amorphous HfO2 surface bearing 6.7 OH groups per nm², reaction C4H4N* + H* → pyrrole at a full inhibitor layer of pyrrole (bound by pyrrole + OH* → C4H4N* + H2O; 3.3 per nm²), A = 1.19 nm² per cell / r2SCAN+rVV10 (remark: one patch of a glass that a learned potential made) / net Bader charge of the reacting Hf atom at the TS 2.66 e / net Bader charge of the reacting O atom at the TS -1.34 e / net Bader charge of the reacting H atom at the TS 0.57 e / net Bader charge of the reacting N atom at the TS -1.38 e
rutile TiO2, Ga at the Ti position, net charge +1, S = 1 spin state, roughly Cs-symmetric / DD-PBE0 on HSE06 geometries / N↑ − N↓ summed over all Ga atoms -0.01 electrons / N↑ − N↓ summed over all O atoms 2.13 electrons / N↑ − N↓ summed over all Ti atoms -0.12 electrons
HI(ads) on clean Ru(0001), coverage 0.99 × 10¹⁴ cm⁻², molecular state / vdW-DF2 (remark: at best metastable, as a reacted form is lower in r2SCAN+rVV10) / shortest I_ads–Ru_surf bond distance 2.89 Å
solid Zn(C10H23B2N2)2 (C10H23B2N2 has SMILES CB1[C-](C)B(C)N(C(C)C)N1C(C)C), molecular crystal, space group P-1, 3 formula units per primitive cell, an ordered model of a disordered crystal / r2SCAN+rVV10//rev-vdW-DF2 (remark: the same calculation in rev-vdW-DF2 missed its lab check on differences between like compounds) / sublimation energy excluding zero-point and thermal contributions 147.5 kJ/mol / ΔH_subl at 298 K (est., static energy less 2RT) 142.6 kJ/mol
EtCp adsorbed on Al/Ir-terminated IrAl(110) / rev-vdW-DF2 / smallest bond length between C of the adsorbate and Ir of the surface 2.21 Å / length of the longest C-C bond within the adsorbed species 1.52 Å
gas-phase reaction [BMe2(SMe)]2 → 2 BMe2(SMe) / r2SCAN-D4//PBE0-D3(BJ) (remark: not checked against measurements) / dissociation enthalpy ΔH at 298 K 34.8 kJ/mol
non-crystalline In–Ga–Zn oxide with [In]:[Ga]:[Zn] = 3:1:1, O atom (bonded to 3 In and 1 Ga; 2.86 Å from the defect) at an O vacancy holding one H (charge +1; as H on metal; the missing O was bonded to 2 In and 1 Ga; nearest metals Ga at 1.6 Å, In at 2.2 Å, In at 2.6 Å, In at 3.2 Å and In at 3.6 Å) / HSE06 on r2SCAN geometries (remark: such values missed their lab check; a learned potential made the glass) / ¹⁷O quadrupolar coupling constant C_Q -1.92 MHz
amorphous InGaZnO4 cooled from the melt at 270 K/ps, 12 O atoms (those within 4 Å of the defect) at an O vacancy (charge +2; the missing O was bonded to 1 Ga and 2 Zn; nearest metals Zn at 2.2 Å, Zn at 2.4 Å, Ga at 2.5 Å, Ga at 2.7 Å and Ga at 2.7 Å) / r2SCAN (remark: not checked against measurements; a learned potential made the glass; includes a lasting rearrangement of the glass; without the cell's charged background, about 0.2 eV higher per unit of positive charge) / mean O 1s binding energy shift in the initial-state approximation, relative to the same atoms without the defect 0.28 eV
Ta3N5 (space group Cmcm), C on N's site, on the 4c site with 4 Ta neighbours at a mean 2.14 Å / r2SCAN with HSE06 band edges (remark: an unsure finite-size correction; a charge may not be stable; this method missed its lab check) / (+5/-1) charge transition level above the VBM 1.14 eV / (+5/-1) charge transition level below the CBM 1.13 eV
gas-phase dissociative ionization e⁻ + Si(vinyl)2 → Si(vinyl) + C2H3⁺ + 2 e⁻ / CCSD(T)//ωB97X-D3(BJ) (remark: not checked against measurements) / 0 K thermochemical limit for the reaction 12.26 eV
reaction Al(CH3)2(Cp)* → Al(CH3)(Cp)* + CH3* on Al/Ni-terminated NiAl(110) / RPBE//rev-vdW-DF2 (remark: the reactant is unbound in this method, so this means little) / E_a from the adsorbed reactant 0.04 eV
non-crystalline In–Ga–Zn oxide with [In]:[Ga]:[Zn] = 5:1:6, O atom (bonded to 2 In and 2 Zn; 3.02 Å from the defect) at an O vacancy (charge 0; the missing O was bonded to 3 In and 1 Zn; nearest metals In at 1.5 Å, Zn at 1.8 Å, In at 2.3 Å, In at 2.9 Å and Zn at 3.3 Å) / r2SCAN (remark: not checked against measurements; a learned potential made the glass; with the core hole its sign may differ) / initial-state O 1s core-level binding energy shift relative to the O average in the defect-free film -0.14 eV / ΔE_B(O 1s, initial state) with respect to the same site in the defect-free cell 0.05 eV
Mg in the symmetric tilt Σ3(112)/[1-10] GB of fcc Al, substitutional at the most open Al site, one solute per 0.78 nm² / r2SCAN (remark: this method missed its lab check) / segregation energy ΔE_seg from a bulk Al substitutional site (negative if bound) -0.23 eV
H interstitial in amorphous In-Ga-Zn-O (In:Ga:Zn = 2:1:1), sample #1 (171 atoms), Fermi level at the CBM, relative to ½H2 / HSE06 (remark: a learned potential made the glass; the activation energy is too high, to judge by measurements) / ΔE_f(min) + ΔE_m(long-range) for charge state +1 0.11 eV
wurtzite AlN containing 8.33 at.% scandium relative to total cations, (0001) film, ε_xx = ε_yy = 0%, single SQS cell (Al44Sc4N48) / r2SCAN+rVV10 (remark: not checked against measurements) / a lattice parameter 3.142 Å / c-axis lattice constant 4.987 Å
non-crystalline In–Ga–Zn oxide with [In]:[Ga]:[Zn] = 2:1:3, O atom (bonded to 4 In; 2.52 Å from the defect) at an O vacancy (charge 0; the missing O was bonded to 2 In, 1 Ga and 1 Zn; nearest metals Ga at 1.7 Å, In at 2.1 Å, In at 2.4 Å, Zn at 2.7 Å and Zn at 2.9 Å) / LAK on r2SCAN geometries (remark: such values missed their lab check; a learned potential made the glass; it may ionize in a larger cell) / ¹⁷O quadrupolar coupling constant C_Q -3.09 MHz
dissociative electron attachment to gas-phase Hf(SiH3)4 forming SiH3⁻ and Hf(SiH3)3 / B2GP-PLYP-D3(BJ)//ωB97X-D3(BJ) (remark: not checked against measurements) / 0 K thermochemical limit for the reaction 1.34 eV
amorphous Al2O3 surface bearing 7.2 OH groups per nm², reaction OH* + MeSH → SMe* + H2O (MeSH = methanethiol), A = 1.11 nm² per cell / r2SCAN+rVV10 (remark: not checked against measurements; one patch of a glass that a learned potential made; the product isn't quite the equation's; the slab has a lower form) / net reaction energy with reactants and products at infinite separation 0.18 eV
aqueous cleavage of the Si-As bond of Si(OH)3-AsH2 (a cluster model of arsenic-doped silicon) by water, associative route in pure H₂O, 3 explicit waters in addition to the reactants / ωB97M-V/SMD//B3LYP-D4 (remark: this method missed its lab check; the change with temperature is unreliable) / ΔG‡ at 80 °C (maximum rise in G from the reactants or any prior minimum) 80.5 kJ/mol / log10 of the Eyring rate constant per bond (s⁻¹) in pure water at 80 °C 1.0 / ΔG‡ at 160 °C (maximum rise in G from the reactants or any prior minimum) 91.9 kJ/mol / log10 of the Eyring rate constant per bond (s⁻¹) in pure water at 160 °C 1.9
stack of α-In2Se3 (fourfold side down), α-In2Se3 (fourfold side up) and α-In2Se3 (fourfold side down) (bottom to top) in AbBcA CbAaC BcCaB stacking, sites labeled bottom to top, uppercase for anions and lowercase for cations / optB86b-vdW (remark: not checked against measurements) / site-averaged electrostatic potential difference φ_2 − φ_1 (layers indexed bottom to top) -26.0 mV / site-averaged electrostatic potential difference φ_3 − φ_2 (layers indexed bottom to top) -6.1 mV
clean Mo(110), reaction MoF6 → MoF5* + F* (dissociative adsorption), A = 1.12 nm² per surface cell / r2SCAN+rVV10 / ZPE shift of the initial-state adsorption energy (before reaction) -0.03 eV
dried amorphous SiO2 surface with strained, exposed Si and a free OH density of 1.4 nm⁻², C atom (bonded to 3 H and Si; C-Si 1.86 Å; one of 2 alike) of intact adsorbed SiMe3(OEt), adsorbed at a surface density of 0.69 × 10¹⁴ per cm² / r2SCAN+rVV10 (remark: one small patch, and a learned potential made the glass; the surface is metastable, as it has a lower form) / carbon–hydrogen bond length 1.09 Å / z − z(top heavy atom of the adsorbate-free surface) 2.2 Å
clean TiN(100), O atom (bonded to C, and to Ti of the surface) of intact adsorbed acetic acid, adsorbed at a surface density of 0.86 × 10¹⁴ per cm² / RPBE ΔSCF on r2SCAN+rVV10 geometries (remark: not checked against measurements) / O 1s binding energy plus the adsorbate-free surface's work function minus the 1s binding energy of O bonded to C in gaseous AcOH -2.95 eV
the gas-phase reaction Zr(OiPr)4 → ZrH(OiPr)3 + Me2CO / transition-state theory on ωB97M(2)//ωB97M-V (remark: not checked against measurements; the saddle lies below the separated products) / common logarithm of the unimolecular rate coefficient in the high-pressure limit (s⁻¹), 200 °C -8.7 / common logarithm of the unimolecular rate coefficient in the high-pressure limit (s⁻¹), 300 °C -5.0 / common logarithm of the unimolecular rate coefficient in the high-pressure limit (s⁻¹), 400 °C -2.4